Computed values

C16H11ClN2OS2 (P-1)
functional: HSE06 hybrid DFT
computed band-gap energy: 3.1 eV